{"compound": "indium gallium aluminum nitride In3Ga2AlN6", "space_group": "P3m1, No. 156", "method": "PBEsol", "heat of formation [eV atom⁻¹]": -0.4}